First-principles data

| formula | system | method | remark | quadrupole coupling C_Q of ¹⁷O [MHz] |
|---|---|---|---|---|
| InGaZnO4 (amorphous, low density, 4.75 g/cm³) | O atom (bonded to 3 In and 1 Ga; 3.04 Å from the defect) at an O vacancy holding one H (charge -1; as H on metal; the missing O was bonded to 1 In, 1 Ga and 1 Zn; nearest metals In at 1.7 Å, Zn at 1.8 Å, Ga at 2.3 Å, In at 3.7 Å and In at 4.2 Å) | HSE06 on r2SCAN geometries | such values missed their lab check; a learned potential made the glass; metals trap two of the electrons, and in HSE06 such forms are almost never as stable as charge +1 | -2.81 |